Calculated properties

| Crystal | Space group | System | Functional | Remark | Result |
|---|---|---|---|---|---|
| Cl4KTl (001) | I41/a | 11.3 Å film | HSE06 hybrid DFT | - | theoretical minimum direct band gap 4.056 eV |
| HfS2Se2V | Cm | neutral v_Se (next to 1 Hf and 2 V), 36-atom cell, from the pure elements | rVV10 | - | E_f 0.79 eV |
| AuMg3Pd5Zn3 | Imm2 | - | optB88-vdW | doubtful: it includes the strain energy of another functional's geometry | formation energy referenced to the I4/mmm phases of MgPd2Zn and MgAu2Zn 2.369 meV per atom |
| hexagonal BaFeO3 | - | Ag_Fe (site 1 of 2), 1 in 6 | PBEsol+DMFT | - | largest local d moment surviving at long times in the paramagnet 4.501 Bohr magnetons; largest unscreened (instantaneous) d-shell local moment 4.554 Bohr magnetons |
| Ta5CN4 | P-6m2 | P substituting for N (site 2 of 2), 1 in 16 | HISS | - | density of states within about 0.4 eV of the Fermi energy 0.212 states/eV per atom |
| CuAu-ordered CuInS2 | - | Te_In, 1 in 8 | DFT-LDA | doubtful: it includes the strain energy of another functional's geometry | energy of substitution 3.11 eV |
| Ti2Zn5Sn | Pbam | Cd substituting for Zn (site 3 of 3), 1 in 20 | DFT-LDA | doubtful: it includes the strain energy of another functional's geometry | energy of substitution 0.44 eV |
| KCuS | Pnma | (001) surface, 9.3 Å film | r2SCAN meta-GGA | - | surface energy γ 0.40 J m⁻² |
| AuCrTe2 (11-20) | R-3m | 5.9 Å film | PET-OMat-S (machine-learned potential) | - | surface energy γ 0.41 J m⁻² |
| ordered Mg0.5Zn0.5Ge0.5Si0.5O3 | Cc | - | DFT (PBEsol) | - | electron effective mass 0.38 m0 |
| Mg4Pd2Sr | P42/mnm | neutral V_Mg, 28-atom cell, from the pure elements | HSE06 hybrid DFT | doubtful: it includes the strain energy of another functional's geometry | E_f 1.37 eV |
| ordered Mg0.125Zn0.875Se0.25Te0.75 | P1 | neutral Te_i, 32-atom cell, from the pure elements | SevenNet-0 (machine-learned potential) | - | E_f 1.66 eV |
| Cr2FeSe4 (010) | C2/m | 7.2 Å film | HSE06 hybrid DFT | - | VBM depth below vacuum 5.48 eV |
| CoCrGe | P63/mmc | - | r2SCAN meta-GGA | - | density of states within about 0.4 eV of the Fermi energy 0.567 states/eV per atom; spin polarisation near the Fermi level 23.82 %; maximum local spin moment 2.877 Bohr magnetons |
| CrMn2InN | Cmmm | neutral Mn-on-N antisite, 30-atom cell | DFT (PBEsol) | doubtful | density of states within about 0.4 eV of the Fermi energy 0.912 states/eV per atom; spin polarisation near the Fermi level 3.62 %; cell spin magnetic moment 1.352 Bohr magnetons; maximum local spin moment 1.752 Bohr magnetons |
| Pt4Cu3Al3 | P3m1 | (11-20) surface, 6.2 Å film | WC | doubtful: it includes the strain energy of another functional's geometry | surface energy γ 1.68 J m⁻² |
| Ag2HgOSiTe3 | Cm | - | SevenNet-0 (machine-learned potential) | - | atomic volume 27.8 Å³/atom |
| CuSiZr (001) | Pnma | 3.6 Å film | HSE06 hybrid DFT | - | WF 3.35 eV |
| GaGe3Mn4 | R3 | neutral V_Mn (next to 2 Ga, 5 Ge and 6 Mn), 32-atom cell, from the pure elements | MACE-MPA-0 (machine-learned potential) | - | E_f 0.85 eV |
| BaCu3O4 | Cmmm | As_Cu (site 2 of 2), 1 in 12 | r2SCAN+D3(BJ)-ATM | doubtful: the moment doesn't fit the electron count, so bands are partly filled on this k-mesh | cell spin magnetic moment 3.719 Bohr magnetons; maximum local spin moment 0.586 Bohr magnetons |
| Co2Ni8Zn | C2/m | - | HSE06 hybrid DFT | - | density of states within about 0.4 eV of the Fermi energy 0.308 states/eV per atom; spin polarisation near the Fermi level -30.69 %; maximum local spin moment 2.159 Bohr magnetons |
| Al3In3PSb5 | P3m1 | neutral P_Sb (site 2 of 5), 36-atom cell | r2SCAN0 | - | theoretical widest DOS gap near the Fermi level EF 1.114 eV; theoretical HOMO-LUMO energy gap ΔEHL 1.114 eV |
| GaAl2N3 | - | (010) film, about 14 Å thick ({110} on the underlying cubic axes), with Sc for the outermost Al | HSEsol | - | VBM depth below vacuum 4.94 eV |
| Sc2NiIn2Sn4 | Cmmm | (100) surface, 8.5 Å film | r2SCAN+rVV10 | - | density of states within about 0.2 eV of the Fermi energy 0.616 states/eV per atom |
| Ag3AuPt2 | P-3m1 | - | GAM | - | density of states within about 0.4 eV of the Fermi energy 0.369 states/eV per atom |
| AlCl5Y4 (010) | C2/m | 5.6 Å film | AM05 | - | density of states within about 0.2 eV of the Fermi energy 0.767 states/eV per atom |
| VAu4 | Fmmm | neutral H interstitial, 30-atom cell | DFT (PBEsol) | - | density of states within about 0.4 eV of the Fermi energy 0.620 states/eV per atom; cell spin magnetic moment 0.061 Bohr magnetons; maximum local spin moment 1.235 Bohr magnetons |
| BaFe2O6Sr2 (101) | I4/mmm | 7.6 Å film | HISS | not the ground state; doubtful: this k-mesh is coarse for a metal | VBM depth below vacuum 5.17 eV |
| AlO6TaZr (100) | P42nm | 4.7 Å film | r2SCAN+D3(BJ)-ATM | - | theoretical E_gap 4.16 eV |
| IrLaO5 | C2/c | N_O (site 1 of 3), 10% N | HISS | doubtful: the cell isn't fully relaxed | density of states within about 0.4 eV of the Fermi energy 0.022 states/eV per atom; spin polarisation near the Fermi level 67.68 %; cell spin magnetic moment 3 Bohr magnetons; maximum local spin moment 0.829 Bohr magnetons |
| L10 CoPt | - | Sc_Co, 1 in 16 | HISS | - | maximum local spin moment 2.500 Bohr magnetons |
| ordered RuGe0.25Si0.75 (110) | P4/mmm | 6.2 Å film | r2SCAN meta-GGA | - | average distance from each atom to its closest neighbor 2.474 angstrom; separation of the film's two opposite outermost atomic planes 4.791 angstrom; shortest interatomic distance 2.444 angstrom |